## orthorhombic MgHfO3 (space group Cmcm)
DFT (LDA) results
cell volume per atom: 10.7 Å3/atom

## monoclinic Ge2BiInTe5 (space group Cm)
DFT (r2SCAN) results
calculated lowest direct band-gap energy E_dir: 0.674 eV

## hexagonal Al3NP2 (space group P63mc)
DFT (r2SCAN) results
hole effective mass (harmonic mean over directions): 0.452 m_e

## rhombohedral AlFeB2O6 (space group R-3)
r²SCAN+rVV10 results
remark: not the ground state
cell volume per atom: 8.4 Å3/atom